Computed values

| compound | symmetry | case | theory | remark | result |
|---|---|---|---|---|---|
| h-BN | - | hydrogen-boron pair (H_i–B_N), at the measured lattice, charge -1, atom: B with 1 H at 1.21 Å and 3 B at 1.56 to 1.60 Å, part of the defect | r2SCAN ΔSCF | such values missed their lab check, which had only other elements | B 1s core-electron binding energy shift (ΔCEBE) relative to the pristine lattice -6.98 eV; B 1s BE shift due to initial-state effects, relative to the perfect lattice -6.31 eV; final-state contribution to the B 1s core-level shift relative to the perfect crystal -0.67 eV |
| fluorinated wurtzite ZnO(10-10), with 11.9 F per nm² | - | B atom (in B2H6; bonded to 4 H) of reacted B2H6 (rearranged), coverage 0.75 per nm² | r2SCAN ΔSCF on r2SCAN+rVV10 geometries | not checked against measurements; the surface is metastable, as it has a lower form; other products may be lower | chemical shift ΔEb of the boron 1s binding energy relative to boron bonded to 4 hydrogen atoms and to boron in B2H6 vapour -1.96 eV; ΔBE_initial-state(B 1s) vs. B bonded to 4 H and B in B2H6(g) 0.14 eV; B 1s BE shift due to final-state effects (ref. B bound to 4 H and B in B2H6 vapour) -2.10 eV |
| HfSiO4 | I41/amd, no. 141 | phosphorus-boron pair (PSi–BSi), charge 0, atom: B with 4 O at 1.50 to 1.51 Å, part of the defect | HSE06 ΔSCF on r2SCAN geometries | such values missed their lab check, which had only other elements | ΔEB(B 1s) relative to B_Si (q = -1) 0.29 eV |
| (101) face of alpha-cristobalite SiO2 carrying 4.9 hydroxyls per square nanometre as single silanols | - | B atom (in a molecule with no bond to the surface; bonded to 3 O) of intact adsorbed B(OMe)3, 0.61 nm⁻² coverage | HSE06 ΔSCF on r2SCAN+rVV10 geometries | not checked against measurements | core-level B 1s binding-energy shift (relative to B bonded to 3 O in gaseous B(OMe)3) 0.81 eV |